Simulation summary

Compound, Symmetry, Case, Method, Volume [Å³ per atom]
Cd7S5SeTe, R3m, P = 1.5 GPa, r²SCAN, 21.4